Task: estimate the MS-B86bl result for WRh₃ [P6₃/mmc].
Answer: average DOS within approximately ±0.4 eV of the Fermi level 0.681 states/eV per atom

Q: What does DFT-HSE06 give for NbRu2Cu [P4/mmm]?
A: The average DOS within approximately ±0.4 eV of the Fermi level is 0.620 states/eV per atom.

Q: What does DFT-PBEsol give for a neutral vacancy on the iron sublattice in Fe₂Pd [Fd-3m] (24 atoms per supercell)?
A: The average DOS within approximately ±0.4 eV of the Fermi level is 0.864 states/eV per atom, the spin polarisation near the Fermi level is -15.63 %, the net spin magnetization integrated over the cell is 39.26 μ_B and the maximum local spin moment is 2.537 μ_B.

Task: estimate the DFT (LDA) result for the neutral carbon interstitial in V₆RhPd [Pm-3] (32 atoms per supercell).
Answer: average DOS within approximately ±0.4 eV of the Fermi level 1.138 states/eV per atom

Q: What does r2SCAN+rVV10+SOC give for copper-site gold in Cu₂GaAl₃ [P-4m2] (1-in-8 replacement)?
A: The average DOS within approximately ±0.4 eV of the Fermi level is 0.266 states/eV per atom.

Q: What does BEEF-vdW give for LaGa2Ge2 [P-3m1]?
A: The average DOS within approximately ±0.4 eV of the Fermi level is 0.360 states/eV per atom.

Task: estimate the r2SCAN+SOC result for Al substituting for Sn in HgSnBi2 [Fm-3m] (1 in 8).
Answer: average DOS within approximately ±0.4 eV of the Fermi level 0.593 states/eV per atom

Task: estimate the DFT (LDA) result for PbCdSn2Te4 [Imma] (remark: doubtful).
Answer: average DOS within approximately ±0.4 eV of the Fermi level 0.190 states/eV per atom

Task: estimate the DFT-r2SCAN result for a neutral aluminum-on-cobalt antisite defect in TiCo₂Al₂ [I4/mmm] (25 atoms per supercell).
Answer: average DOS within approximately ±0.4 eV of the Fermi level 0.725 states/eV per atom, spin polarisation near the Fermi level -36.34 %, net spin magnetization integrated over the cell 14.16 μ_B and maximum local spin moment 1.717 μ_B

Q: What does DFT-HSE06 give for scandium-site hafnium (8-fold site) in Sc₄Pt₂PdAg [R-3m] (1-in-16 replacement)?
A: The average DOS within approximately ±0.4 eV of the Fermi level is 0.507 states/eV per atom.

Task: estimate the DFT-PBEsol result for a neutral Ir vacancy (site 2 of 2) in HfMnIr2 [Pmmm] (32-atom cell).
Answer: average DOS within approximately ±0.4 eV of the Fermi level 0.566 states/eV per atom, net spin magnetization integrated over the cell 0.000 μ_B and maximum local spin moment 3.373 μ_B

Task: estimate the AM05 result for silver-site cadmium (site 3 of 3) in ZrAg₅ [P4/mmm] (1-in-20 replacement).
Answer: average DOS within approximately ±0.4 eV of the Fermi level 0.507 states/eV per atom

Q: What does DFT-r2SCAN give for Fe substituting for Co in CoPtGe2 [P21/m] (1 in 8)?
A: The average DOS within approximately ±0.4 eV of the Fermi level is 0.316 states/eV per atom.

Task: estimate the rev-vdW-DF2 result for the neutral boron interstitial in Ta₅Al₃ [Fmmm] (32 atoms per supercell).
Answer: average DOS within approximately ±0.4 eV of the Fermi level 0.511 states/eV per atom

Q: What does DFT-r2SCAN give for In substituting for Zn in Rh2Zn [I4/mmm] (1 in 9)?
A: The average DOS within approximately ±0.4 eV of the Fermi level is 1.105 states/eV per atom.

Q: What does DFT-PBEsol give for molybdenum-site vanadium in Ti₂MoPd [P4/mmm] (1-in-8 replacement)?
A: The average DOS within approximately ±0.4 eV of the Fermi level is 0.784 states/eV per atom.

Task: estimate the DFT-PBEsol result for Fe₂Te₃Se [Pm].
Answer: average DOS within approximately ±0.4 eV of the Fermi level 0.303 states/eV per atom

Q: What does DFT (LDA) give for Ba₂Au₅Ge₃ [P-4m2]?
A: The average DOS within approximately ±0.4 eV of the Fermi level is 0.344 states/eV per atom.

Q: What does vdW-DF2 give for a neutral nickel-on-aluminum antisite defect (next to 6 Al, 4 Cu and 4 Ni) in CoNi₂CuAl₄ [P4mm] (32 atoms per supercell)?
A: The average DOS within approximately ±0.4 eV of the Fermi level is 0.437 states/eV per atom, the spin polarisation near the Fermi level is 5.00 % and the maximum local spin moment is 0.428 μ_B.

Q: What does DFT-HSE06 give for Y₂Al [Pnma]?
A: The average DOS within approximately ±0.4 eV of the Fermi level is 0.689 states/eV per atom.

Task: estimate the r2SCAN+SOC result for a neutral vacancy on the palladium sublattice (site 5 of 5) in Pd₁₂In₃Sn [P4/mmm] (32 atoms per supercell).
Answer: average DOS within approximately ±0.4 eV of the Fermi level 0.633 states/eV per atom

Task: estimate the DFT-HSE06 result for the neutral nitrogen interstitial in Pt₃Cu [C2/m] (36 atoms per supercell).
Answer: average DOS within approximately ±0.4 eV of the Fermi level 0.627 states/eV per atom

Task: estimate the r2SCAN+SOC result for aluminum-site thallium in V₇Al [R-3m] (1-in-4 replacement).
Answer: average DOS within approximately ±0.4 eV of the Fermi level 1.195 states/eV per atom

Q: What does r2SCAN+SOC give for indium-site arsenic in L12 Pt₃In (1-in-8 replacement)?
A: The average DOS within approximately ±0.4 eV of the Fermi level is 0.582 states/eV per atom.